Calculated properties

r2SCAN meta-GGA gives W in solid solution in molybdenum hemicarbide (Mo2C) (space group Pbcn, No. 60) (rich conditions defined by equilibrium with the elemental solids or by vacancy formation energies falling to zero, other intermetallic or compound phases disregarded) (remark: this method missed its lab check) a Q (V_Mo mechanism, equilibrium, Mo-rich, from the most stable site) of 5.18 eV and an activation energy for Mo-vacancy-mediated diffusion at equilibrium under C-rich conditions, referenced to the most stable site of 4.92 eV.

RPBE on r2SCAN geometries gives Au in solid solution in moly disilicide (MoSi2) (space group I4/mmm, No. 139) (rich conditions defined by equilibrium with the elemental solids or by vacancy formation energies falling to zero, other intermetallic or compound phases disregarded) (remark: the same calculation in r2SCAN missed its lab check; may not be converged with the cell's size; this route is in doubt) a Q (V_Mo mechanism, equilibrium, Mo-rich, from the most stable site) of 10.94 eV, an activation energy for Si-vacancy-mediated diffusion at equilibrium under Mo-rich conditions, referenced to the most stable site of 2.28 eV, an activation energy for Mo-vacancy-mediated diffusion at equilibrium under Si-rich conditions, referenced to the most stable site of 7.64 eV and a Q (V_Si mechanism, equilibrium, Si-rich, from the most stable site) of 3.12 eV.